Simulation summary

With ωB97M-V/SMD//B3LYP-D4, we obtain for aqueous Hf-O scission with OH⁻ as the etching species (Hf(OH)$_{3}$-OHf(OH)$_{3}$ cluster for HfO$_{2}$) (2 further explicit waters, etchant at 1 mol/L, hydrolysis) (remark: this method missed its lab check; includes the metal's uptake of water; the metal may hold too few waters; forms with a further bridge, which can be much lower, were left out) a ΔG(separated reactants → reactant complex) at 25 °C of -123.5 kJ mol⁻¹, a Gibbs free energy of activation for Hf–O bond cleavage at 25 °C relative to the separated reactants of -66.3 kJ mol⁻¹ and a relative Gibbs energy of the post-reaction complex (25 °C, separated reactants as zero) of -74.7 kJ mol⁻¹.
Calculations on the aqueous cleavage of the Si-Si bond of SiH3-SiH3 (a cluster model of silicon) by HF with acetic acid (3 further explicit waters, etchant at 1 mol/L, its parts already together, direct path with no adduct) with LC-ωPBE-D3(BJ)/SMD//B3LYP-D4 (remark: this method missed its lab check) yield a ΔG(separated reactants → reactant complex) at 25 °C of 28.8 kJ mol⁻¹, a Gibbs energy of activation Δ‡G at 25 °C referenced to the separated reactants (Si–F bond making, Si–Si bond breaking, 4 hydrogen transfers) of 118.7 kJ mol⁻¹ and a relative Gibbs energy of the post-reaction complex (25 °C, separated reactants as zero) of -49.5 kJ mol⁻¹.
With r2SCAN-D4/SMD//B3LYP-D4, we obtain for the aqueous oxidation of the Si-H bond of Si(GeH3)2(OH)-H (a cluster model of SiGe) by HO2⁻ (3 further explicit waters, etchant at 1 mol/L, multistep oxidation) (remark: this method missed its lab check) a ΔG(separated reactants → reactant complex) at 25 °C of -19.5 kJ mol⁻¹, a Gibbs free energy of the first transition state (Si-O bond formation) relative to the separated reactants at 25 °C of 18.1 kJ mol⁻¹, a ΔG of the adduct intermediate with respect to the separate reactants at 25 °C of -9.0 kJ mol⁻¹, a Gibbs free energy of TS2 (H–O formation, Si–H and O–O cleavage, H transfer) relative to the separated reactants at 25 °C of 2.5 kJ mol⁻¹ and a relative Gibbs energy of the post-reaction complex (25 °C, separated reactants as zero) of -442.0 kJ mol⁻¹.
With LC-ωPBE-D3(BJ)/SMD//B3LYP-D4, we obtain for the aqueous cleavage of the Si-N bond of SiF3-NHSiH3 (a cluster model of silicon nitride) by NH2O⁻ (3 further explicit waters, etchant at 1 mol/L, associative path) (remark: this method missed its lab check) a ΔG(separated reactants → reactant complex) at 25 °C of 4.1 kJ mol⁻¹, a first transition-state free energy with respect to infinitely separated reactants (silicon–nitrogen bond formation and hydrogen transfer, 25 °C) of 19.0 kJ mol⁻¹, a ΔG of the first intermediate (adduct) vs. separated reactants at 25 °C of -50.7 kJ mol⁻¹, a Gibbs energy of the second transition state relative to the separated reactants (Si-O forms and Si-N breaks, 25 °C) of -18.7 kJ/mol, a ΔG(IM2) relative to isolated reactants (adduct, T = 25 °C) of -68.3 kJ mol⁻¹ and a Gibbs energy ΔG of transition state 3 (silicon–oxygen bond formation) at 25 °C with respect to the reactants at infinite separation of -27.7 kJ mol⁻¹.
With ωB97M-V/SMD//B3LYP-D4, we obtain for silicon–carbon bond scission by the OH⁻ ion in water for SiC or SiCO modeled as the cluster Si(CH$_{2}$SiH$_{3}$)$_{2}$(OH)-CH$_{2}$SiH$_{3}$ (3 further explicit waters, etchant at 1 mol/L, associative path) (remark: this method missed its lab check) a ΔG(separated reactants → reactant complex) at 25 °C of -3.2 kJ mol⁻¹, a Gibbs free energy of the first transition state (Si-O bond formation) relative to the separated reactants at 25 °C of 65.0 kJ mol⁻¹, a ΔG of the adduct intermediate with respect to the separate reactants at 25 °C of 46.6 kJ mol⁻¹, a G(TS2) − ΣG(isolated reactants) for Si–C bond breaking with H transfer at 25 °C of 115.3 kJ mol⁻¹ and a relative Gibbs energy of the post-reaction complex (25 °C, separated reactants as zero) of -82.0 kJ mol⁻¹.
Calculations on the aqueous cleavage of the Si-C bond of Si(OH)3-CH2OH (a cluster model of a low-k film, as made or after a plasma) by OH⁻ (3 further explicit waters, etchant at 1 mol/L, associative path) with ωB97M-V/C-PCM//B3LYP-D4 (remark: this method missed its lab check) yield a ΔG(separated reactants → reactant complex) at 25 °C of -12.8 kJ mol⁻¹, a Gibbs free energy of the first transition state (Si-O bond formation) relative to the separated reactants at 25 °C of 29.9 kJ mol⁻¹, a ΔG of the adduct intermediate with respect to the separate reactants at 25 °C of 4.1 kJ mol⁻¹, a G(TS2) − ΣG(isolated reactants) for Si–C bond breaking with H transfer at 25 °C of 92.9 kJ mol⁻¹ and a relative Gibbs energy of the post-reaction complex (25 °C, separated reactants as zero) of -131.8 kJ mol⁻¹.
Calculations on splitting of Si(CH$_{3}$)(OH)$_{2}$–OH (a cluster mimicking low-k organosilica) at the Si–O bond by F⁻ in water (3 further explicit waters, etchant at 1 mol/L, associative path) with ωB97M-V/C-PCM//B3LYP-D4 (remark: this method missed its lab check) yield a ΔG(separated reactants → reactant complex) at 25 °C of 1.2 kJ mol⁻¹, a Gibbs free energy of the first transition state (Si-F bond formation) relative to the separated reactants at 25 °C of 54.5 kJ mol⁻¹, a ΔG of the adduct intermediate with respect to the separate reactants at 25 °C of 38.3 kJ mol⁻¹, a ΔG‡ of the second TS (Si–O scission with H transfer, 25 °C) measured from the separated reactants of 75.1 kJ mol⁻¹ and a relative Gibbs energy of the post-reaction complex (25 °C, separated reactants as zero) of 23.9 kJ mol⁻¹.
Calculations on silicon–carbon bond scission by the OH⁻ ion in water for SiC or SiCO modeled as the cluster Si(OH)$_{3}$-CH$_{2}$Si(OH)$_{3}$ (3 further explicit waters, etchant at 1 mol/L, associative path) with ωB97M-V/C-PCM//B3LYP-D4 (remark: this method missed its lab check) yield a ΔG(separated reactants → reactant complex) at 25 °C of -14.2 kJ mol⁻¹, a first transition-state free energy with respect to infinitely separated reactants (silicon–oxygen bond formation and hydrogen transfer, 25 °C) of 28.8 kJ mol⁻¹, a ΔG of the adduct intermediate with respect to the separate reactants at 25 °C of 13.2 kJ mol⁻¹, a G(TS2) − ΣG(isolated reactants) for Si–C bond breaking with H transfer at 25 °C of 81.8 kJ mol⁻¹ and a relative Gibbs energy of the post-reaction complex (25 °C, separated reactants as zero) of -110.5 kJ mol⁻¹.
With LC-ωPBE-D3(BJ)/SMD//B3LYP-D4, we obtain for the aqueous cleavage of the Ga-P bond of Ga(OH)2(H2O)-PH2 (a cluster model of GaP) by HF (6 further explicit waters, etchant at 1 mol/L, a path on which the metal first binds the new group) (remark: this method missed its lab check; includes the metal's uptake of water; the metal may hold too few waters) a ΔG(separated reactants → reactant complex) at 25 °C of -16.7 kJ mol⁻¹, a Gibbs free energy of the first transition state (Ga-F bond formation) relative to the separated reactants at 25 °C of 10.6 kJ mol⁻¹, a G$_{rel}$ of the 1st intermediate (intact bond, new metal-bound group other than H2O, T = 25 °C, referenced to separated reactants) of -25.3 kJ mol⁻¹, a ΔG‡ of TS2 (2 H transfers) measured from the separated reactants at 25 °C of 31.3 kJ mol⁻¹, a Gibbs free energy change at 25 °C from the separated reactants to the second intermediate, with the bond intact and a new non-water ligand on the metal center of -14.2 kJ mol⁻¹ and a relative Gibbs energy of the post-reaction complex (25 °C, separated reactants as zero) of -29.7 kJ mol⁻¹.
With LC-ωPBE-D3(BJ)/SMD//B3LYP-D4, we obtain for the aqueous cleavage of the Ga-O bond of [Ga(OH)3-OSi(OH)3]⁻ (a cluster model of a silicate of Ga) by HF with H3O⁺ (3 further explicit waters, etchant at 1 mol/L, its parts already together, a path on which the metal first binds the new group) (remark: this method missed its lab check; includes the metal's uptake of water; the metal may hold too few waters; forms with a further bridge, which can be much lower, were left out) a ΔG(separated reactants → reactant complex) at 25 °C of -40.2 kJ mol⁻¹, a Gibbs free energy of the first transition state (Ga-F bond formation) relative to the separated reactants at 25 °C of -12.9 kJ mol⁻¹, a G$_{rel}$ of the 1st intermediate (intact bond, new metal-bound group other than H2O, T = 25 °C, referenced to separated reactants) of -49.7 kJ mol⁻¹, a ΔG(separated reactants → TS2) at 25 °C (H transfer) of -39.0 kJ mol⁻¹, a Gibbs free energy change at 25 °C from the separated reactants to the second intermediate, with the bond intact and a new non-water ligand on the metal center of -39.0 kJ mol⁻¹ and a free energy at 25 °C of the third activated complex (cleavage of the Ga-O bond) with the separated reactants taken as zero of -23.3 kJ mol⁻¹.
Calculations on aqueous Sn-O scission with H$_{2}$O$_{2}$ as the etching species (no O-O cleavage, Sn(OH)$_{3}$-OSn(OH)$_{3}$ cluster for SnO$_{2}$) (3 further explicit waters, etchant at 1 mol/L, a path on which the metal first binds the new group) with r2SCAN-D4/SMD//B3LYP-D4 (remark: this method missed its lab check; includes the metal's uptake of water; the metal may hold too few waters; forms with a further bridge, which can be much lower, were left out) yield a ΔG(separated reactants → reactant complex) at 25 °C of -88.7 kJ mol⁻¹, a Gibbs free energy of the first transition state (Sn-O bond formation) relative to the separated reactants at 25 °C of -48.7 kJ mol⁻¹, a G$_{rel}$ of the 1st intermediate (intact bond, new metal-bound group other than H2O, T = 25 °C, referenced to separated reactants) of -92.6 kJ mol⁻¹, a ΔG(separated reactants → TS2) at 25 °C (H transfer) of -70.7 kJ mol⁻¹, a Gibbs free energy change at 25 °C from the separated reactants to the second intermediate, with the bond intact and a new non-water ligand on the metal center of -82.9 kJ mol⁻¹ and a free energy at 25 °C of the third activated complex (cleavage of the Sn-O bond) with the separated reactants taken as zero of -43.7 kJ mol⁻¹.
Calculations on F⁻-promoted hydrolytic cleavage of the Si–N bond of Si(NHSiH$_{3}$)$_{2}$F-NHSiH$_{3}$ (a cluster representing silicon nitride) in water (3 further explicit waters, etchant at 1 mol/L, associative path) with r2SCAN-D4/SMD//B3LYP-D4 (remark: this method missed its lab check) yield a ΔG(separated reactants → reactant complex) at 25 °C of 18.3 kJ mol⁻¹, a first transition-state free energy with respect to infinitely separated reactants (silicon–oxygen bond formation and hydrogen transfer, 25 °C) of 55.6 kJ mol⁻¹, a ΔG of the first intermediate (adduct) vs. separated reactants at 25 °C of 32.4 kJ mol⁻¹, a ΔG‡ of TS2 (2 H transfers) measured from the separated reactants at 25 °C of 41.2 kJ mol⁻¹, a ΔG(IM2) relative to isolated reactants (adduct, T = 25 °C) of 11.4 kJ mol⁻¹ and a relative Gibbs energy of the post-reaction complex (25 °C, separated reactants as zero) of -16.8 kJ mol⁻¹.